Simulation summary

BiP (bismuth phosphide) [C2/m], P = 0.5 GPa by r2SCAN meta-GGA → near-Fermi-level density of states (DOS, window half-width ≈ 0.2 eV) 0.227 states/eV per atom, average Fermi velocity 10.06 10⁵ m/s
Ba₂Pt₃CuSn₄ [P4̄m2], +4.5% axial strain in the [001] direction by optB86b-vdW → near-Fermi-level density of states (DOS, window half-width ≈ 0.2 eV) 0.535 states/eV per atom
AlTaNb₂W₄ [C2/m] by AM05 → near-Fermi-level density of states (DOS, window half-width ≈ 0.2 eV) 0.534 states/eV per atom
Ta2WS4Te2 [P3m1] by HSE06+D3(BJ) → near-Fermi-level density of states (DOS, window half-width ≈ 0.2 eV) 0.512 states/eV per atom
LaSb (lanthanum antimonide) [P6₃/mmc] by DFT (PBEsol) → near-Fermi-level density of states (DOS, window half-width ≈ 0.2 eV) 0.205 states/eV per atom, average Fermi velocity 3.510 10⁵ m/s, energy difference ΔE with respect to the P4/mmm phase -60.80 meV/atom
Ca₂LiGa₃Al₄ [P4̄m2], in the Ca₂CuGa₃Al₄ lattice by DFT (PBEsol) → near-Fermi-level density of states (DOS, window half-width ≈ 0.2 eV) 0.229 states/eV per atom, Voigt–Reuss–Hill shear modulus 43.06 GPa, Young's modulus (Voigt–Reuss–Hill average) 106.2 GPa, elastic stiffness constant C11 111.4 GPa, elastic stiffness constant C12 41.20 GPa, elastic stiffness constant C13 38.57 GPa
YFe₂Sn₂ [I4/mmm], in the YPd₂Sn₂ lattice by SCAN → near-Fermi-level density of states (DOS, window half-width ≈ 0.2 eV) 0.718 states/eV per atom, electron spin polarization in an energy window around E_F -55.69 %, maximum atom-resolved spin moment 2.907 μ_B
Nb₅Cr [Cmmm], -2% biaxial strain parallel to (001) by DFT (PBEsol) → near-Fermi-level density of states (DOS, window half-width ≈ 0.2 eV) 1.194 states/eV per atom, energy difference ΔE with respect to the unstrained lattice 11.79 meV/atom, avg. in-plane stress (+ = tension) -6.064 GPa
Ge₄SiC₅ [Cm], +1% axial strain in the [010] direction by revTPSS (remark: doubtful) → near-Fermi-level density of states (DOS, window half-width ≈ 0.2 eV) 0.105 states/eV per atom
La₃RhSe₂ [I4/mmm] by HSEsol+SOC → near-Fermi-level density of states (DOS, window half-width ≈ 0.2 eV) 0.551 states/eV per atom
Mg₄CuGa [I422], P = 6 GPa by HSE06 hybrid DFT → near-Fermi-level density of states (DOS, window half-width ≈ 0.2 eV) 0.313 states/eV per atom
Ta2Se3 [P21/m], +1.5% uniaxial strain along [100] by DFT (PBEsol) → near-Fermi-level density of states (DOS, window half-width ≈ 0.2 eV) 0.369 states/eV per atom, energy difference ΔE with respect to the unstrained lattice 1.486 meV/atom, uniaxial stress (tension positive) 1.648 GPa
NbV₂Si [Ama2] by AM05 → near-Fermi-level density of states (DOS, window half-width ≈ 0.2 eV) 1.320 states/eV per atom
BaPt₄Ag [F4̄3m] by PBEsol+U → near-Fermi-level density of states (DOS, window half-width ≈ 0.2 eV) 0.532 states/eV per atom
MoCrPt₆ [P4/mmm] by BEEF-vdW → near-Fermi-level density of states (DOS, window half-width ≈ 0.2 eV) 0.873 states/eV per atom, electron spin polarization in an energy window around E_F 48.11 %, maximum atom-resolved spin moment 3.219 μ_B
VCo2Sn [Fm-3m] by r2SCAN meta-GGA → near-Fermi-level density of states (DOS, window half-width ≈ 0.2 eV) 0.648 states/eV per atom, average Fermi velocity 2.006 10⁵ m/s, electron spin polarization in an energy window around E_F 99.98 %, maximum atom-resolved spin moment 1.191 μ_B, Poisson's ratio from the Hill-averaged bulk and shear moduli 0.344, longitudinal acoustic velocity (polycrystalline average) 5.585 km/s
MoIrCo₅Al [Amm2], (100)-plane biaxial strain: -1.5%, cell clamped out of plane by rSCAN (remark: doubtful: the average over energy may be far from the value at the Fermi level itself, and can even change the other way) → near-Fermi-level density of states (DOS, window half-width ≈ 0.2 eV) 1.075 states/eV per atom
Hf₄NiGaN₂ [P6̄m2] by rSCAN → near-Fermi-level density of states (DOS, window half-width ≈ 0.2 eV) 0.608 states/eV per atom
IrRu₄Ag [P3m1] by HSE06 hybrid DFT → near-Fermi-level density of states (DOS, window half-width ≈ 0.2 eV) 0.648 states/eV per atom
Mn4WIn3 [P4/mmm] by DFT (PBEsol) → near-Fermi-level density of states (DOS, window half-width ≈ 0.2 eV) 0.874 states/eV per atom, electron spin polarization in an energy window around E_F -50.89 %, maximum atom-resolved spin moment 2.850 μ_B
HfCdGa₂ [P4/mmm], in the HfZnGa₂ lattice by MS-PBEl → near-Fermi-level density of states (DOS, window half-width ≈ 0.2 eV) 0.278 states/eV per atom, average Fermi velocity 8.540 10⁵ m/s
CrPt5 [P4/mmm], -1% biaxial strain in the (001) plane by DFT-LDA → near-Fermi-level density of states (DOS, window half-width ≈ 0.2 eV) 1.230 states/eV per atom, maximum atom-resolved spin moment 0.000 μ_B
Hf₂Mn₃Ga [R3̄m], P = 5 GPa by r2SCAN-L → near-Fermi-level density of states (DOS, window half-width ≈ 0.2 eV) 0.873 states/eV per atom
RhCo₆Al [P6̄m2] by PBEsol+SOC → near-Fermi-level density of states (DOS, window half-width ≈ 0.2 eV) 1.283 states/eV per atom, maximum atom-resolved spin moment 1.472 μ_B, largest orbital moment magnitude on any atom 0.076 μ_B